## an isolated pair of neutral Mn and Fe atoms, lowest electronic state found, spin-unrestricted
scalar-relativistic CCSD(T) results
remark: less sure, as one determinant describes the pair poorly; unlike r2SCAN's
difference between the numbers of majority- and minority-spin electrons at 1.4 Å: 1

## Si [Fd-3m], (111)[11-2] shear superimposed on a constant hydrostatic tensile stress of 2 GPa, other stress components relaxed, stress and strain relative to the hydrostatic state
r²SCAN results
relative volume change at 1.4% shear strain: 0.0 %
relative volume change at 3.5% shear strain: 0.0 %
relative volume change at 7% shear strain: -0.1 %
relative volume change at 10.5% shear strain: -0.2 %
relative volume change at 14% shear strain: -0.5 %
relative volume change at 17.5% shear strain: -0.9 %

## rupture of the silicon–carbon bond of the low-k organosilicate model compound SiF3-CH3 by HF in an aqueous medium, 1 M etchant, 4 more waters treated explicitly, associative channel
ωB97M-V/SMD//B3LYP-D4 results
remark: this method missed its lab check
electronic energy ΔE of the prereaction complex referenced to the free reactants: -17.8 kJ mol⁻¹
electronic energy of the first saddle point (Si–F bond making with H transfer) relative to the separated-reactant asymptote: -12.8 kJ mol⁻¹
E_el(adduct intermediate) − E_el(separated reactants): -42.2 kJ mol⁻¹
electronic energy of the second transition state relative to the separated reactants (Si-O forms, Si-C breaks and 2 H transfers): 86.3 kJ/mol
electronic energy of the product complex relative to the isolated reactants: -135.3 kJ mol⁻¹

## amorphous GaZnO_x (Ga/Zn = 1/2), Ga atom (neighbours O at 1.83, 1.83, 1.84 and 1.88 Å; nearest metal Zn at 3.06 Å; 2.4 Å from the defect) at interstitial H (charge +1; as a hydroxyl; nearest metals Ga at 2.4 Å, Zn at 2.5 Å, Zn at 2.5 Å, Zn at 2.6 Å and Zn at 2.8 Å)
HSE06 on r2SCAN geometries results
remark: such values missed their lab check; a learned potential made the glass; includes a lasting rearrangement of the glass
C_Q (e²qQ/h) of ⁷¹Ga: 11.9 MHz
quadrupolar asymmetry: 0.11

## gaseous MoO(OEt), name: ethoxooxomolybdenum
ωB97M-V//ωB97X-D3(BJ) results
remark: not checked against measurements
IP_vert: 7.66 eV
adiabatic ionisation potential (AIP): 7.52 eV
vertical electron affinity: 0.95 eV
EA_ad: 1.04 eV
negative-ion vertical detachment energy: 1.06 eV

## a free-standing (111) film of 5 cation layers cut from polar orthorhombic (Pca21) Hf0.5Zr0.5O2, polar axis c, Hf and Zr in alternate planes, in-plane lattice relaxed, with areas as cut, with 1 × (OH⁻ added on the positive face and H⁺ added on the negative face) per 45 Å² cell
r2SCAN on r2SCAN+rVV10 geometries results
remark: not checked against measurements; sensitive to the arrangement of H
ΔE_vac (P+ surface minus P− surface): 0.11 eV

## fcc Cu(111) after random deposition of 4.5 O atoms per nm² and a subsequent anneal, averaged over 2 configurations, surface cell area 89 Å²
r²SCAN results
remark: not checked against measurements
k∥-conserving fraction of electron reflection: 0.19
electron interband reflection coefficient: 0.00

## clean Si(001)-2×1, with its top three layers of Ge, reaction Ge2H6(g) → GeH3* + GeH3* (dissociative adsorption; the two halves go to facing atoms of two dimer rows) at whichever two nearby dimer atoms give the lowest path (bare Ge and bare Ge), 2.36 nm² cell
r2SCAN+rVV10 results
remark: this method missed its lab check on barriers
activation energy from the adsorbed state: 0.62 eV
saddle-point energy relative to the separated reactants: 0.03 eV
reverse barrier height E_b,rev: 1.48 eV
overall activation energy, largest rise from any state to a later one: 0.62 eV

## SiHCl3(ads) on (Co,Si)-terminated CoSi(100) with O preadsorbed at 7.7 nm⁻², 1.17 nm² surface supercell
RPBE//rev-vdW-DF2 results
remark: the same calculation in rev-vdW-DF2 missed its lab check on clean surfaces; the surface itself rearranges; the layer rearranges into a lower form than its reference; an adsorbed state may be short-lived; it may split as it lands; the layer has a lower arrangement that the search missed
adsorbate binding energy (negative = attractive): 0.14 eV

## hydrogen-free a-SiOC containing 9 at.% carbon (Si42C10O64 cell), one He atom, lowest-energy solute site in one amorphous cell, centred 3.01 Å from the nearest atom of the solute-free host, minimum solute–host separation r(He–O) = 3.01 Å
r2SCAN+rVV10 results
remark: not checked against measurements; the glass is a bond-switching model
dissolution energy (referenced to the free gas, negative if favorable): -0.04 eV
ZPE correction to the solution energy: 0.02 eV

## an O vacancy with added S near the interface of amorphous HfO2 on amorphous In2O3, 0.6 Å into the amorphous In2O3 from interface 1
HSE results
remark: one site in one model; this method missed its lab check
isotropic hyperfine coupling constant A_iso of the 33S nucleus with the most spin density, charge state +3: 45.8 MHz

## clean GaAs(001)-c(4×4)β, reaction Al(CH3)3(g) → Al(CH3)2* + CH3* (dissociative adsorption) at the two atoms of one dimer (bare As and bare As), the dimer is the middle one of its block, 1.28 nm² cell
transition-state theory on r2SCAN+rVV10 results
remark: this method missed its lab check on barriers
base-10 logarithm of the per-site rate (s⁻¹, per free site) of barrier crossing from the gas at 1 Torr and 400 °C: -6.2
base-10 logarithm of the per-site rate (s⁻¹, per free site) of barrier crossing from the gas at 1 Torr and 550 °C: -5.0
base-10 logarithm of the per-site rate (s⁻¹, per free site) of barrier crossing from the gas at 1 Torr and 700 °C: -4.1
log10 of the rate constant in s⁻¹ from the adsorbed state at 400 °C: 1.6
log10 of the rate constant in s⁻¹ from the adsorbed state at 550 °C: 3.5
log10 of the rate constant in s⁻¹ from the adsorbed state at 700 °C: 4.9

## bare α-Al2O3(0001), surface Al atom (bonded to 3 O, and to C of the adsorbate; 0.5 Å above the adsorbate-free surface's top heavy atom) beside reacted ZrCp(NMe2)3 (split into C6H18N3Zr (on Al and O) and C5H5 (on Al)), coverage 0.73 per nm²
HSE06 ΔSCF on r2SCAN+rVV10 geometries results
remark: its lab check passed, but had no case like this; its calibration, in a metal, may not carry over; other products may be lower
aluminum 2p3/2 ionisation energy referred to the adsorbate-free surface's vacuum level after calibration against a single measured line: 77.35 eV

## low quartz (O2Si), Sn-O pair (Sn_Si–O_i), charge +2, spin 1, about C1 symmetry, nucleus: O with 2 Si at 1.61 to 1.62 Å, 2.59 Å from the atom with the most spin
PBEsol on HSE06 geometries results
isotropic hyperfine parameter a for ¹⁷O: -0.88 MHz
b(¹⁷O) in A∥ = a + 2b: -2.08 MHz
quadrupolar coupling constant χ of oxygen-17: -5.09 MHz
∫(ρ↑ − ρ↓) dV over the atom's Voronoi cell: 0.022 electrons

## thermal ALD of MoSi2 on Si-terminated tetragonal MoSi2(112) from MoO2Cl2, then SiHCl3, then H2, doses: 10 Pa for 2 s then 100 Pa for 10 s then 100 Pa for 10 s, with 5 s purges
a mean-field microkinetic model on rev-vdW-DF2 (worse than guessing on published processes) results
remark: this model missed its lab check; some by-products' volatility is assumed; saturation is unsure, as dense layers rebuild the surface; etching, with solid SiO2 favoured; that may be false, as this functional puts deposition too far uphill; etching may be this functional's error
net Mo gain per ALD cycle at a substrate temperature of 400 °C: -0.54 atoms/nm²
net Si gain per ALD cycle at a substrate temperature of 400 °C: -1.1 atoms/nm²

## AlNi [Pm-3m], vacancy-mediated migration of Co, substituting for Ni, as a complex with a vacant Ni site
optB86b-vdW on r2SCAN geometries results
remark: not checked against measurements
vacancy–solute binding energy, positive for attraction: 0.01 eV

## bare (-111) surface of monoclinic HfO2, N atom (bonded to 2 C and Hf; one of 2 alike) of intact adsorbed Hf(NMe2)4, θ = 0.76 nm⁻²
PBEsol ΔSCF on r2SCAN+rVV10 geometries results
remark: not checked against measurements
N 1s ΔBE (ref.: N bound to 2 C and 1 Hf in gaseous Hf[N(CH3)2]4): -0.55 eV

## α-AlF3(01-12) with one extra AlF3 formula unit, reaction Al(NMe2)3* → Al(NMe2)3(g) at the added Al atom (originally bonded to 5 F), surface unit cell of 1.92 nm²
ωB97M-V//r2SCAN+rVV10 results
remark: not checked against measurements
energy change on desorption of the etch product: 4.14 eV

## amorphous Si40O70 (SiOₓ, x = 1.75), reaction Si-O + H2O → Si-OH + H-O of one molecule with one Si-O bond, one representative site, d(Si–O) = 1.62 Å, ∠Si–O–Si = 125°, attacked Si bound to 4 O, leaving O to 2 Si
rev-vdW-DF2 on r2SCAN+rVV10 geometries results
remark: the same calculation in r2SCAN+rVV10 missed its lab check on reaction energies; the glass is a bond-switching model
energy of the product minus that of the free molecule plus the empty glass: 0.74 eV

## hydrogen interstitial (H_i) in amorphous In-Zn oxide with In:Zn = 5:1, averaged over sites
DD-PBE0 results
remark: a learned potential made the glass; not checked against measurements
smallest single-jump barrier for the proton to move to another O, charge +1: 0.68 eV

## 4H-CSi, Cu replacing Si (Cu_Si), 4H polytype, charge 0, spin 3/2, on the hexagonal site of Si, about C3v symmetry, nucleus: C with 4 Si at 1.88 to 1.90 Å, 4.77 Å from the atom with the most spin, mean of 3 alike
DD-PBE0 on HSE06 geometries results
isotropic HFCC for ¹³C: 3.17 MHz
dipolar ¹³C hyperfine coupling constant T (A∥ = a_iso + 2T): 1.12 MHz
∫(ρ↑ − ρ↓) dV over the atom's Voronoi cell: 0.029 electrons

## atomic I adsorbed on Al-terminated θ-CuAl2(001) precovered with 8.2 Cl per nm², 1.46 nm² cell
rev-vdW-DF2 results
remark: this method missed its lab check on clean surfaces; the surface itself rearranges; the layer rearranges into a higher form than its reference, and a lower one may exist
adsorbate binding energy (negative = attractive): -2.16 eV
ΔΔE_ads vs. clean surface (positive = weaker binding): 0.68 eV

## a shorted capacitor of wurtzite Al0.67Sc0.33N (0001) between Al-ended RhAl(001) electrodes, 8 cation planes thick, ordered alloy with zigzag chains of the rarer cation, CsCl-type RhAl strained to fit the film, abrupt single-domain model
TASK on r2SCAN+rVV10 geometries results
remark: the same calculation in r2SCAN+rVV10 missed its lab check; the electrode is strained by up to 5.3%; includes any change in the interface's bonding
change in the interfacial barrier E_C − E_F on ferroelectric switching (P away from minus toward the electrode): -1.27 eV

## defect complex of N_O and H near the interface of amorphous Al2O3 on amorphous InGaZnO4, in the amorphous InGaZnO4, 2.5 Å away from interface 1
HSE results
remark: one site in one model; this method missed its lab check
isotropic hyperfine coupling constant A_iso of the 14N nucleus with the most spin density, charge state +1: 34.6 MHz

## TaN(001)/a-HfO2/TaN(001) stack with 4.8 extra O atoms per nm², Ta atom (bonded to 2 O at 1.91 to 2.06 Å and 4 N at 2.07 to 2.36 Å; 0.7 Å outside the electrode's outer plane) in a stack
r2SCAN ΔSCF results
remark: atoms' shifts narrowly missed their lab check; one small model of the interface; the stack has a lower, rebuilt form
Ta 4f core-level shift relative to the free TaF5 molecule (solid BE from E_F, molecular BE from E_vac): -10.49 eV
ΔBE (Ta 4f, vs. electrode-interior mean): 1.36 eV

## gaseous SbOF, name: fluorooxoantimony
ωB97M-V//ωB97X-D3(BJ) results
E(cation, optimized) − E(cation, neutral geometry): -0.39 eV
ΔE_relax (anion, neutral geometry → anion geometry): -0.16 eV

## Mo (100)
RPBE results
work function Φ: 3.81 eV

## Y-substituted wurtzite Zn0.67Mg0.33O (cation-site fraction 12.5%) with compensating cation vacancies (cation-site fraction 6.25%), no applied stress, one SQS realization with cell contents Zn23Mg16Y6O48, uniformly poled (one domain)
DFT-LDA results
remark: not checked against measurements
stiffness tensor element c11: 149 GPa
stiffness tensor element c12: 96 GPa
stiffness tensor element c13: 84 GPa
stiffness tensor element c33: 149 GPa
stiffness tensor element c44: 35 GPa

## HNEtMe adsorbed on bare NiSi(010), in the setting Pnma, whose b is the shortest axis, intact molecule, surface coverage 0.89 nm^-2
r2SCAN+rVV10 results
remark: the thin slab distorts; the surface is metastable, as it has a lower form
minimum N-Si distance between adsorbate N and surface Si: 1.95 Å
largest change in C–N bond distance upon adsorption: 0.041 Å
largest change in C–H bond distance upon adsorption: -0.014 Å
largest change in N–H bond distance upon adsorption: 0.014 Å

## RuSi [Pm-3m], B trapped at a vacancy of Ru, B next to 2 Si and 4 Ru, host Si displaced off the lattice sites, including the vacancy's formation, B taken from α-rhombohedral B, removed Ru referred to the pure element
r2SCAN+rVV10 on rescaled r2SCAN geometries results
remark: not checked against measurements
solution energy E_sol excluding zero-point energy: 4.17 eV

## amorphous InGaO_x (In/Ga = 1/2), Ga atom (with a share of the trapped electrons; neighbours O at 1.89, 1.92 and 1.94 Å; nearest metal Ga at 2.72 Å; 1.59 Å from the defect) at an O vacancy (charge 0; the missing O was bonded to 1 In and 2 Ga; nearest metals Ga at 1.6 Å, Ga at 1.7 Å, In at 2.2 Å, In at 3.3 Å and Ga at 3.5 Å)
r²SCAN results
remark: not checked against measurements; a learned potential made the glass; with the core hole its sign may differ
initial-state Ga 1s core-level shift (CLS) from the mean Ga binding energy in the defect-free film: -0.13 eV
ΔE_B(Ga 1s, initial state) with respect to the same site in the defect-free cell: 0.01 eV

## gaseous SbH2Et, name: ethyldihydridoantimony
ωB97M-V//ωB97X-D3(BJ) results
Sb 5p character of the orbital vacated on vertical ionization: 62 %
C 2p character of the orbital vacated on vertical ionization: 15 %
Sb 5s character of the orbital vacated on vertical ionization: 13 %
H 1s character of the orbital vacated on vertical ionization: 8 %
RMS radius of the orbital vacated by vertical ionization: 1.9 Å